Computed values

The etch step (*O)3Si(NH2) + HF(g) → (*O)2SiF(NH2) + *OH (HF breaking the Si-O back bond) on α-cristobalite SiO2(101) with 4.9 NH2 per nm² (1.63 nm² cell) was studied in RPBE//r²SCAN+rVV10 (remark: not checked against measurements; the surface is metastable, as it has a lower form), where its binding energy of the reactant to the surface (negative if bound) equals -0.43 eV, its reaction energy from separated reactants to product equals 0.59 eV and its reaction energy at the most favourable site found (product relative to separated reactants) equals -0.14 eV.

Within rev-vdW-DF2//r²SCAN+rVV10, the etch step (*Ge)2(*GeF)GeF + MeOH(g) → (*Ge)2(*GeF)Ge(OCH3) + HF(g) (MeOH replacing F) on F-terminated Ge(100)-(2×1) (one F per dimer atom) (cell area 1.28 nm²) (remark: not checked against measurements) is found to have a binding energy of the reactant to the surface (negative if bound) of -0.69 eV, an energy of reaction for infinitely separated reactants and products of -0.05 eV, an energy of reaction from infinitely separated reactants to surface-bound products prior to desorption of -0.66 eV and an E_des of the gaseous product of 0.61 eV.

Within HSE06-D3(BJ)//r²SCAN+rVV10 with a CCSD(T) cluster correction, the etch step (*N)SiF3 + HF(g) → *NH + SiF4(g) (HF breaking the last Si-N back bond, with a neighbouring group of the surface as the proton's relay; once the site has reacted with 2 HF; the site also has a dative bond to *NH2) on β-Si3N4(10-10) slab capped with 4.5 NH2/nm² and 4.5 NH/nm² (cell area 1.32 nm²) (remark: not checked against measurements) is found to have a binding energy of the reactant to the surface (negative if bound) of -0.75 eV, an energy of reaction for infinitely separated reactants and products of -0.44 eV, an energy of reaction from infinitely separated reactants to surface-bound products prior to desorption of -0.84 eV and an E_des of the gaseous product of 0.41 eV.